According to MACE-MPA-0 (machine-learned potential), the Sc-Au-Al-Zn compound Sc3Au2AlZn3 (Cm, #8) has a ΔHf of -0.56 eV atom⁻¹. At the DFT (PBEsol) level, a neutral Fe vacancy in CeFe4As12 (Im-3) (34-atom cell) shows an average displacement of first-nearest-neighbor atoms away from the defect site of -0.021 Å and a largest displacement of a host atom of 0.030 Å. According to HSE06 hybrid DFT, neutral antisite Ge on the Si sublattice (Ge_Si) (next to 3 Ge and 1 Si) in ordered Ge0.375Si0.625 (I-42m, #121) (64-atom simulation cell, Ge-rich chemical potentials) (remark: doubtful: it includes the strain energy of another functional's geometry) has an E_form of 0.01 eV. According to DFT-LDA, a sheet of GeAs2 (Pbam, #55) (number of layers: 1) has a reciprocal of the direction-averaged inverse hole effective mass of 0.704 m_0. According to DFT (PBEsol), the (10-10) surface of PdNiCu2 (R-3m) (5.2 Å film) has a surface energy per unit area of 2.01 J/m2. At the vdW-DF-C09 level, the (110) surface of Sc-Pt-Zn compound ScPt5Zn4 (P4/mmm, #123) (6.1 Å thin film) (remark: doubtful: it includes the strain energy of another functional's geometry) shows a surface energy per unit area of 2.07 J/m2. According to r2SCAN meta-GGA, the (100) surface of Y-Pd-Cu compound Y2Pd2Cu3 (C2/m, #12) (4.4 Å thin film) has a surface energy per unit area of 1.25 J/m2. According to HSE06 hybrid DFT, the (11-20) surface of InGa4P2Sb3 (R3m, #160) (4.2 Å thin film) has a conduction band minimum below the vacuum level of 3.55 eV. At the BEEF-vdW level, the (11-20) surface of scandium carbide Sc2C (R-3m, #166) (13.2 Å thin film) shows an E_vac − EF of 3.04 eV. At the PET-OMat-S (machine-learned potential) level, the yttrium copper phosphide YCuP (P-6m2, #187) shows a cell volume per atom of 17.6 Å³/atom. At the DFT (PBEsol) level, a neutral missing Ni atom (Va_Ni) (site 5 of 5) in V-Ni-Ga compound VNi14Ga (P4/mmm, #123) (cell size N_atoms = 32) shows a N(E) within ~0.4 eV of EF of 1.396 states/eV per atom, a spin polarisation of the electronic states near the Fermi level of -34.04 %, a net magnetic moment of the simulation cell (spin only) of 8.703 μB and a maximum spin magnetic moment on a single atom of 0.675 μB. According to r2SCAN meta-GGA, the (100) surface of Fe-Pt-Ni compound Fe2Pt2Ni3 (C2/m, #12) (4.1 Å thin film) has an E_vac − EF of 4.68 eV. According to HSE06 hybrid DFT, a (100) film of Ba-Au-Ni-Sn compound BaAuNiSn2 (thickness ≈ 9 Å, indices referred to the ordered cell, In substituted for the outermost Sn) has an E_vac − EF of 3.50 eV. At the SCAN+rVV10 level, a Bi atom occupying a Zn lattice site (Bi_Zn) in Ti2ZnN MAX phase (1 out of 8) shows a N(E) within ~0.4 eV of EF of 0.440 states/eV per atom. According to HSE12s, YbAg2Si2 (I4/mmm) has a N(E) within ~0.4 eV of EF of 0.262 states/eV per atom. According to r2SCAN meta-GGA, the (010) surface of Cu2ZnSiS3Se (Cm, #8) (14.8 Å thin film) has a conduction band minimum below the vacuum level of 3.86 eV.